Computed values

Compound	Case	Method	Remark	Result
zincite (zinc oxide)	K-on-Zn substitution, in its lowest form at each charge	HSEsol	not checked against measurements	Ω_rel at q = 0 13.3 Å³; strain derivative of the formation energy in charge state 0 under tensile biaxial strain in the (001) plane -146 meV/%; dE_f/dε for uniaxial stress ∥ [100] (ε > 0 in tension, q = 0, min. over orientations) -44 meV/%; strain derivative of the defect formation energy for uniaxial stress along [100] (tensile strain positive), charge state 0, maximum over defect orientations -31 meV/%
[As(C2O4)(OH)](aq)	trigonal pyramidal, singlet, ligand bound by 2 carboxyl O; ligand, in any protonation state: oxalate	ωB97M-V/SMD//B3LYP-D4 with no outer waters	-	As–O(carboxy) WBI 0.64; arsenic–hydroxo Wiberg bond order (WBO) 0.91